Task: estimate the r2SCAN meta-GGA result for an O atom (bonded to 3 In and 1 Zn; 3.16 Å from the defect) at an O vacancy holding two H (charge 0; as two H on metals; the missing O was bonded to 4 In; nearest metals In at 2.1 Å, In at 2.2 Å, In at 2.5 Å, In at 2.5 Å and Ga at 3.6 Å) in amorphous InGaZnO_x (In/Ga/Zn molar ratio 3/1/2) (remark: not checked against measurements; a learned potential made the glass; with the core hole its sign may differ).
Answer: initial-state O 1s core-level binding energy shift relative to the O average in the defect-free film 0.29 eV and initial-state oxygen 1s core-electron binding energy minus that of the same atom without the defect 0.07 eV

Q: What does PBEsol at r2SCAN's lattice give for the hafnium-oxygen pair (Hf_Al–O_i) in alpha-aluminium oxide in R-3c (charge -1, C1 symmetry, local vibrational mode: the highest of 3) (remark: its lab check passed, but had no case like this)?
A: The harmonic frequency calculated in the 80-atom host supercell with one k-point is 965 cm-1.

Q: What does r2SCAN+rVV10 give for pyridine adsorbed on GaN(0001), with H on three in four of the top Ga atoms (adsorbed as the whole molecule, 0.95 per square nanometre) (remark: not checked against measurements; the slab has an unscreened polarization field; at best metastable, as a reacted form is lower in r2SCAN+rVV10; a bond of the surface opens)?
A: The ΔE_ads (negative means binding) is -1.71 eV.

Task: estimate the HSE06 on r2SCAN geometries result for an In atom (bonded to 5 O; 3.33 Å from the defect) at an O vacancy (charge 0; the missing O was bonded to 1 In and 2 Ga; nearest metals In at 1.3 Å, Ga at 1.8 Å, Ga at 2.4 Å, In at 3.3 Å and Zn at 3.5 Å) in amorphous In-Ga-Zn oxide (In:Ga:Zn = 2:3:1) (remark: such values missed their lab check, which had only other elements; a learned potential made the glass; the sign means little, as η is near 1).
Answer: C_Q(¹¹⁵In) 199 MHz

Task: estimate the r2SCAN on r2SCAN+rVV10 geometries result for a Ti atom (bonded to 4 O, and to O of the surface) of intact adsorbed Ti(OMe)4 on (OH + H)/Si(100)-(2×1) (one pair per dimer, all OH on one side of the row) (at a coverage of 0.85/nm²) (remark: the surface is metastable, as it has a lower form; at best metastable, as a reacted form is lower; less sure, as electrons probably drifted into a level that the hole pulls down).
Answer: Bader charge of Ti with the core hole (hole charge included) 2.02 e and Bader electrons gained by the adsorbate upon core-hole creation (overestimates the charge transfer) 0.17

Task: estimate the rev-vdW-DF2 result for Ru(PF3)5* → Ru(PF3)4* + PF3* on Ru(0001) precovered with 5.0 O atoms/nm² (slab cell with a surface area of 1.59 nm²) (remark: this method missed its lab check on clean surfaces' barriers; the barrier may be too high, as the path starts above the reactants' lowest state; further bonds break past the saddle).
Answer: activation energy from the adsorbed reactant 1.58 eV and TS energy vs. gas-phase reactant 0.92 eV

Task: estimate the HSE06 hybrid DFT result for La on Zr's site next to W on Hf's site in HfZrO4 in Pc (polar orthorhombic phase, Hf and Zr in alternate (001) planes, charge 0, spin 1/2, about C1 symmetry, nucleus: Zr with 7 O at 2.03 to 2.26 Å, 3.48 Å from the atom with the most spin).
Answer: net unpaired spin inside the atomic Voronoi polyhedron 0.003 electrons, PAW-sphere s spin population of the atom 0.002 electrons and d contribution to the site's PAW-sphere spin magnetisation 0.002 electrons

Task: estimate the r2SCAN meta-GGA result for a Zn atom (bonded to 4 O; 3.18 Å from the defect) at an O vacancy with two H 2.1 and 4.1 Å away (charge +2; as one H on metal and a hydroxyl; the missing O was bonded to 1 In and 2 Ga; the metals nearest to the vacant site are Ga at 2.4 Å, In at 2.5 Å, Ga at 2.6 Å, In at 3.2 Å and In at 3.3 Å) in amorphous InGaZnO_x (In/Ga/Zn molar ratio 3/2/1) (remark: such values missed their lab check; a learned potential made the glass).
Answer: ⁶⁷Zn NQCC (C_Q) 17.9 MHz and quadrupole asymmetry parameter η 0.55